crystal	space group	theory	result
Hf₆In₂S	Fm3̄m	HISS	calculated energy band gap 0.22 eV
FeCo₄Pd₅	Pmmm	EAM (force field)	Debye temperature (elastic) 345.8 K